DFT results

rhombohedral AlV3Zr2 (space group R-3m), Zn atom occupying an Al lattice site (Zn_Al), on 1 of 4 sublattice sites; r²SCAN; unit-cell parameter a: 5.084 Å; lattice constant c: 13.51 Å; mean distance between the dopant and its 12 nearest neighbours: 2.835 Å; change in average atomic volume: -0.512 %
tetragonal Ir3Rh (space group P4/mmm), neutral Ir monovacancy (VIr) (next to 8 Ir and 4 Rh), 32-site supercell; HISS; D(E) averaged from about 0.4 eV below to about 0.4 eV above EF: 0.675 states/eV per atom
MgNi2Si2 (space group I4/mmm), (100) surface, 7.6 Å film; HSE12s; computed band gap Eg: 0.00 eV
monoclinic Cd2SeTe (space group Pm); HSE; computed largest spacing between adjacent energy levels near the Fermi level: 1.095 eV; computed energy gap between occupied and unoccupied states: 1.095 eV
trigonal Ti5V7(10-10) slab (space group P-3m1), slab thickness = 8.6 Å; MEAM (force field); surface energy per unit area: 2.65 J/m^2
orthorhombic Cl2O4Sr (space group Ccce), 2D sheet, 2-layer-thick film; r²SCAN+D3(BJ); hole eff. mass (directional harmonic avg.): 3.091 m₀
monoclinic Cu8GaY3 (space group Cm), Pd atom occupying a Cu lattice site (PdCu) (site 2 of 4), on 1 of 24 sublattice sites; PET-OMat-S (machine-learned potential); energy of substitution: -1.12 eV
monoclinic CHf6N5 (space group P2/m), neutral C-on-N antisite (CN) (site 3 of 3), 24-atom supercell, referenced to the pure elements; GGA-PBEsol; formation energy E_f: 1.47 eV
MnRh5In4 (space group P4/mmm), (110) surface, 6.7 Å film; HSE (remark: doubtful: it includes the strain energy of another functional's geometry); surface energy per unit area: 1.46 J/m^2
Zr3Ge (space group I-4), Nb substituting for Zr (13-fold site), 8.33% Nb; HSE; D(E) averaged from about 0.4 eV below to about 0.4 eV above EF: 0.688 states/eV per atom
K3OBr (space group P4/mbm), (100) surface, 7.3 Å film; mBEEF; EA: 1.11 eV
rhombohedral Ga3Pt3Sc(0001) slab (space group R-3), slab thickness = 11.7 Å; optPBE-vdW (remark: doubtful: it includes the strain energy of another functional's geometry); surface energy per unit area: 1.29 J/m^2